Computed values

We ran DFT (PBEsol) on TaTiCo5Ru (space group Pmm2) (remark: doubtful: the cell and its end members may not have kept one structure) and found that its energy of mixing from TaTiCo6 and TaTiRu6 in the Pmm2 structure is 12.43 meV/atom.